Computed values

According to HSE06, ordered Mg0.5Hg0.5Te (Pmn21) (at p = 1 GPa) has a lowest zone-centre optic mode frequency (negative when imaginary) of 22.87 cm-1.

According to vdW-DF3-opt1, GaAs (gallium arsenide) ([110], [001] shear strain component = +2.25%) has a lowest zone-centre optic mode frequency (negative when imaginary) of 258.4 cm-1.

At the r2SCANh level, marcasite-type iron diselenide (Pnnm) shows a computed band-gap energy of 1.5 eV. In the lab, it shows a band gap of 0.9 eV.

At the WC level, BaRu2Sn (R-3m) (remark: doubtful: it includes the strain energy of another functional's geometry) shows a ΔE_f of 0.1 eV per atom.

At the r2SCAN level, ordered Mg0.5Cd0.5Se (R3m) shows a density of 4.441 g/cm^3, an avg. NN distance r_NN of 2.596 Å, an a-axis length of 4.274 Å, a unit-cell parameter c of 20.89 Å and an average distance from the Cd site to its 4 nearest neighbors of 2.646 Å.

According to r2SCAN, SnCuYS3 (Ama2) has a volume of 22 Å3/atom.

According to r2SCANh+SOC, Mg2Zn4S5Te (P3) has a volume of 22 Å3/atom.

At the r2SCAN+D3(BJ) level, GaBP2 (P3m1) (under uniaxial strain of -1% in the [1-100] direction) shows a computed band-gap energy of 0.4 eV.